Calculated properties

Crystal	System	Method	Remark	log10(r_net / s⁻¹) per site at 150 °C, competing reactions neglected	log10(r_net / s⁻¹) per site at 250 °C, competing reactions neglected	log10(r_net / s⁻¹) per site at 350 °C, competing reactions neglected
amorphous SiO2 with 4.1 OH/nm²	reaction O-[C3H9Si]* + Ir(MeCp)(chd) → O-Ir(chd)* + [C3H9Si]MeCp (Ir(MeCp)(chd) = (1,3-cyclohexadiene)(methylcyclopentadienyl)iridium) at a full inhibitor layer of (dimethylamino)trimethylsilane (bound by SiMe3(NMe2) + H* → SiC3H9* + C2H7N; 2.8 per nm²), less one molecule per cell,, 1.45 nm² slab cell, gas phase at 10 Pa	transition-state theory on HSE06-D3(BJ)//r2SCAN+rVV10	not checked against measurements; from a constrained structure, not a true saddle; one patch of a glass that a learned potential made; the final products' energy is unknown; the slab has a lower form; with estimated vibrations	-36.2	-29.6	-25.1